Calculated properties

m-ZrO2, chlorine–vacancy complex (Cl_O–V_O), O site (3 × Zr, 2.05–2.16 Å), q = -1
functional: r2SCAN
q_Bader(Zr) for one atom 1.9 Å from the defect center: 1.85 e
q_Bader(O) for one atom 2.5 Å from the defect center: -1.34 e
q_Bader(Zr) for one atom 2.6 Å from the defect center: 2.32 e
q_Bader(O) for one atom 2.7 Å from the defect center: -1.36 e
2-atom average of the O net atomic charge (Bader) at 2.8 Å from the defect center: -1.33 e
q_Bader(Zr) for one atom 2.9 Å from the defect center: 2.15 e